Computed values

Formula	Space group	Functional	Remark	Result	lab value
thallium silver mercury sulfide TlAgHgS$_2$	C2/m	r²SCAN+rVV10	-	mean electron mass 0.20 electron masses	-
Sc2MgPd2Zn2	C2/m	r2SCAN	-	mean Bader basin volume (Sc) 12.0 Å³; mean Bader basin volume (Mg) 6.2 Å³; mean Bader basin volume (Pd) 27.4 Å³; mean Bader basin volume (Zn) 18.5 Å³	-
intermetallic FeIr$_2$Pt	I-4m2	r2SCAN	-	plasma frequency 4.12 eV; rms Fermi velocity 3.82 ×10⁵ m/s; resistivity times mean free path 13.0 ×10⁻¹⁶ Ω m²; lowest plasma frequency 4.01 eV; highest plasma frequency 4.17 eV; resistivity times mean free path along best axis 11.8 ×10⁻¹⁶ Ω m²	-
bismuth molybdenum oxide Bi$_2$Mo$_3$O$_{12}$	C2/c	r2SCAN	-	energy above hull 0.0 meV/atom; cohesive energy 5.18 eV/atom; density 6.08 g/cm³; formation energy with spin-orbit coupling -1.845 eV/atom	Bi2Mo3O12 (P21/c): density 6.26 g/cm³ (single crystal)
intermetallic Fr$_3$RbNa$_2$Bi$_2$	P3m1	r²SCAN+rVV10 shifted to the HSE06 gap	-	refractive index at 589 nm (across c) 2.55; refractive index at 589 nm (along c) 3.00	-
intermetallic Y$_3$Zn$_2$Al$_4$	C2/m	r2SCAN	-	mean Bader charge (Y) 1.51 e; mean Bader charge (Zn) -1.46 e; mean Bader charge (Al) -0.40 e	-
intermetallic GdRuGa$_3$	Pm-3m	r2SCAN	-	elastic constant (C11) 181 GPa; elastic constant (C12) 87.2 GPa; elastic constant (C44) 81.8 GPa	-
barium calcium aluminum arsenide Ba$_2$CaAl$_2$As$_4$	C2/m	r²SCAN+rVV10	-	mean electron mass 0.32 electron masses	-
MnAl(HPO4)2(OH)·6H2O	P-1	r²SCAN+U+rVV10	-	elastic constant (C44) 22.2 GPa; elastic constant (C55) 35.9 GPa; elastic constant (C66) 20.5 GPa; elastic constant (C14) 0.1 GPa; elastic constant (C15) 2.2 GPa; elastic constant (C16) -3.7 GPa	-
strontium rhodium hydride SrRh$_2$H$_8$	Cmmm	r2SCAN	-	nearest neighbours (Rh–H) 1.72 Å; nearest neighbours (H–H) 1.91 Å; nearest neighbours (Sr–H) 2.52 Å	-
TiV5C3	C2/m	r2SCAN	-	plasma frequency 3.20 eV; rms Fermi velocity 2.83 ×10⁵ m/s; resistivity times mean free path 14.3 ×10⁻¹⁶ Ω m²; lowest plasma frequency 2.75 eV; highest plasma frequency 3.56 eV; resistivity times mean free path along best axis 11.8 ×10⁻¹⁶ Ω m²	-
IrPd4Zn5	P4/mmm	r2SCAN	-	reflectance (450 nm) 48 %; reflectance (550 nm) 56 %; reflectance (633 nm) 61 %; reflectance (650 nm) 61 %	-
NiCoTeO$_6$	P4$_2$nm	GW (G₀W₀@HSE06)	-	calculated least direct gap 1.03 eV; calculated band gap with spin-orbit coupling 0.91 eV; distance between the two spins' valence tops 0.10 eV; distance between the two spins' conduction bottoms 0.72 eV; quasiparticle weight at valence top 0.67; quasiparticle weight at conduction bottom 0.71	-
C13H13FO4S	P-1	r²SCAN+rVV10	-	nearest neighbours (C–H) 1.08 Å; nearest neighbours (C–O) 1.21 Å; nearest neighbours (C–F) 1.35 Å; nearest neighbours (C–C) 1.36 Å; nearest neighbours (O–S) 1.51 Å	-
titanium molybdenum germanide TiMoGe	Pmmn	r2SCAN	-	plasma frequency 3.03 eV; rms Fermi velocity 3.10 ×10⁵ m/s; resistivity times mean free path 17.9 ×10⁻¹⁶ Ω m²; lowest plasma frequency 2.08 eV; highest plasma frequency 3.43 eV; resistivity times mean free path along best axis 14.3 ×10⁻¹⁶ Ω m²	-
intermetallic TiCo$_2$Pt	P4/mmm	r2SCAN	-	plasma frequency 3.79 eV; rms Fermi velocity 3.48 ×10⁵ m/s; resistivity times mean free path 14.5 ×10⁻¹⁶ Ω m²; lowest plasma frequency 3.75 eV; highest plasma frequency 3.81 eV; resistivity times mean free path along best axis 13.7 ×10⁻¹⁶ Ω m²	-
thorium zirconium fluoride ThZr$_2$F$_{12}$	C2/m	r2SCAN	-	distance to the next valence band 0.00 eV	-
AcVAsO$_6$	P312	HSE06	-	calculated band gap 3.07 eV	-
intermetallic La$_3$RuAl	P-1	r2SCAN	-	reflectance (450 nm) 55 %; reflectance (550 nm) 56 %; reflectance (633 nm) 57 %; reflectance (650 nm) 58 %	-
calcium aluminum silicide CaAl$_2$Si$_2$	P6$_3$/mmc	r2SCAN	-	nearest neighbours (Al–Si) 2.50 Å; nearest neighbours (Ca–Si) 3.06 Å	-
intermetallic CdSnBi$_2$	Fm-3m	r²SCAN+rVV10	-	states at Fermi level with spin-orbit coupling 0.58 per eV per atom	-
Sr2Pt4In3	Cmce	r2SCAN	-	mean Bader basin volume (Sr) 17.9 Å³; mean Bader basin volume (Pt) 25.6 Å³; mean Bader basin volume (In) 18.7 Å³	-
sodium dysprosium selenide NaDySe$_2$	R-3m	r²SCAN+rVV10	4f levels left out	energy above hull 0.0 meV/atom; density 5.70 g/cm³	-
chromium iron cobalt phosphide CrFe$_2$CoP$_2$	Pmc2$_1$	r2SCAN	-	states at the Fermi level per eV per atom of its element (Cr 3d) 0.47; states at the Fermi level per eV per atom of its element (Fe 3d) 0.65; states at the Fermi level per eV per atom of its element (Co 3d) 0.50; states at the Fermi level per eV per atom of its element (P 3p) 0.088	-